DFT results

| compound | space group | system | theory | result |
|---|---|---|---|---|
| Mo3 Te8 W1 | P-6m2 | Te-site As (AsTe) (site 4 of 4), 1-in-24 replacement | rev-vdW-DF2 | lattice parameter a 3.532 Å; lattice parameter c 27.80 Å; ⟨d<sub>NN</sub>⟩ (dopant site, 3-fold coordination) 2.544 Å; relative change in mean atomic volume -1.373 % |
| Al2 C2 Ti3 Y3 | P4mm | - | GGA-PBE | lattice parameter a 4.535 Å; lattice parameter c 9.126 Å |